{"compound": "pristine Cu(111)", "system": "ordered monolayer of the alkyne C12H5F17 (R-C≡CH → RCC* + ½ H2, R = 1H,1H,2H,2H-perfluorodecyl), 3.04 × 10¹⁴ molecules/cm², 1 per cell", "method": "r2SCAN+rVV10 on rev-vdW-DF2 geometries", "remark": "not checked against measurements", "reaction energy per molecule relative to the uncoated surface and gas-phase molecules (negative = favorable) [eV]": -1.84, "work function Φ of the uncoated substrate [eV]": 4.94}